DFT results

compound, case, method, remark, result
aqueous cleavage of the Si-O bond of Si(OH)3-OH by OH⁻ with N(CH3)4⁺, "3 additional explicit water molecules, 1 M preassociated etchant, associative pathway", LC-ωPBE-D3(BJ)/SMD//B3LYP-D4, this method missed its lab check; the change with temperature is unreliable, "log10 of the Eyring rate per bond in s⁻¹ (80 °C, 1 mol/L of preassociated etchant) 4.9"
Si–N bond cleavage by aqueous H2PO4⁻ in the silicon nitride cluster model Si(NHSiH3)(NH2)2-NH2, "associative attack at 1 molar etchant, with 3 more water molecules included explicitly", PBE0-D3(BJ)/SMD//B3LYP-D4, this method missed its lab check; the change with temperature is unreliable; ωB97M-V's Si-N barriers are far below those from measured etch rates, "log10 of the Eyring rate per bond in s⁻¹ (80 °C, 1 mol/L of etchant) 7.5; log10 of the Eyring rate per bond in s⁻¹ (160 °C, 1 mol/L of etchant) 6.6"
"aqueous cleavage of the Si-O bond of SiF-O at a corner of the cube Si8O12, whose other corners bear H (a cluster model of SiO2) by OH⁻", "associative attack at 1 molar etchant, with 3 more water molecules included explicitly", r2SCAN-D4/SMD//B3LYP-D4, this method missed its lab check; the change with temperature is unreliable, "log10 of the Eyring rate per bond in s⁻¹ (80 °C, 1 mol/L of etchant) 3.9"
aqueous-phase silicon–nitrogen bond hydrolysis assisted by NH3 in silicon nitride modeled as the Si(NHSiH3)2(NH2)-NH2 cluster, "associative attack at 1 molar etchant, with 3 more water molecules included explicitly", ωB97M-V/C-PCM//B3LYP-D4, this method missed its lab check; the change with temperature is unreliable; ωB97M-V's Si-N barriers are far below those from measured etch rates, "log10 of the Eyring rate per bond in s⁻¹ (80 °C, 1 mol/L of etchant) -0.9"
"the aqueous cleavage of the Si-O bond of SiF-O at a corner of the prism Si6O9, on the edge between its two triangles, whose other corners bear H (a cluster model of SiO2) by HF with H3O⁺", "3 further explicit waters, etchant at 1 mol/L, its parts already together, associative path", r2SCAN-D4/SMD//B3LYP-D4, this method missed its lab check; the change with temperature is unreliable, "log10 of the Eyring rate per bond in s⁻¹ (80 °C, 1 mol/L of preassociated etchant) 1.5"
Ga–As oxidation by Br2(aq) in GaAs modeled as the GaCl2(H2O)-AsH2 cluster, "3 additional explicit water molecules, 1 M etchant, stepwise oxidation", r2SCAN-D4/SMD//B3LYP-D4, "this method missed its lab check; the change with temperature is unreliable; the metal has fewer neighbors than in many solids, so may react far more easily than its film; the metal may hold too few waters; ωB97M-V's barriers on metals are below measured ones", "log10 of the Eyring rate per bond in s⁻¹ (80 °C, 1 mol/L of etchant) 9.7"
the aqueous cleavage of the Si-O bond of Si(CF3)(OH)2-OSiH3 (a cluster model of a low-k film or a silane's monolayer) by HF with H3O⁺, "3 further explicit waters, etchant at 1 mol/L, its parts already together, associative path", r2SCAN-D4/SMD//B3LYP-D4, this method missed its lab check; the change with temperature is unreliable, "log10 of the Eyring rate per bond in s⁻¹ (80 °C, 1 mol/L of preassociated etchant) 5.6"
the aqueous cleavage of the Si-C bond of Si(OH)2F-CH2SiH3 (a cluster model of SiC or SiCO) by water (helped by NH3), "3 further explicit waters, etchant at 1 mol/L, associative path", PBE0-D3(BJ)/SMD//B3LYP-D4, this method missed its lab check; the change with temperature is unreliable, "log10 of the Eyring rate per bond in s⁻¹ (80 °C, 1 mol/L of etchant) -6.8"
aqueous-phase Sn–O bond breaking by the HF2⁻ anion in tin silicate modeled by the SnF3-OSi(OH)3 cluster, "explicit solvation by 3 further H2O, 1 mol dm⁻³ etchant, mechanism in which the metal first coordinates the new ligand", PBE0-D3(BJ)/SMD//B3LYP-D4, "this method missed its lab check; the change with temperature is unreliable; the metal has fewer neighbors than in many solids, so may react far more easily than its film; the metal may hold too few waters; ωB97M-V's barriers on metals are below measured ones; forms with a further bridge, which can be much lower, were left out", "log10 of the Eyring rate per bond in s⁻¹ (80 °C, 1 mol/L of etchant) 3.8"
the aqueous cleavage of the Si-O bond of SiF3-OTi(OH)3 (a cluster model of a silicate of Ti) by HF2⁻, "3 further explicit waters, etchant at 1 mol/L, associative path", LC-ωPBE-D3(BJ)/SMD//B3LYP-D4, "this method missed its lab check; the change with temperature is unreliable; the metal has fewer neighbors than in many solids, so may react far more easily than its film; the metal may hold too few waters; forms with a further bridge, which can be much lower, were left out", "log10 of the Eyring rate per bond in s⁻¹ (80 °C, 1 mol/L of etchant) 4.2"
"reaction Si(SiH3)(OH)2-SiH3 + H2O (Si-Si cleavage, aqueous, Si cluster model)", "neat H₂O, direct path not via an adduct, 4 added explicit H₂O", r2SCAN-D4/SMD//B3LYP-D4, this method missed its lab check; the change with temperature is unreliable, "log10 of the Eyring rate per bond in s⁻¹ (80 °C, in pure water) -0.4; log10 of the Eyring rate per bond in s⁻¹ (160 °C, in pure water) 0.1"
Si–O bond cleavage in Si(OH)3-OSiH3 (a cluster model of SiO2) by H3PO4 in aqueous solution, "no additional explicit H2O molecules, 1 mol/L etchant, associative route", PBE0-D3(BJ)/SMD//B3LYP-D4, this method missed its lab check; the change with temperature is unreliable, "log10 of the Eyring rate per bond in s⁻¹ (80 °C, 1 mol/L of etchant) 0.2; log10 of the Eyring rate per bond in s⁻¹ (160 °C, 1 mol/L of etchant) 0.7"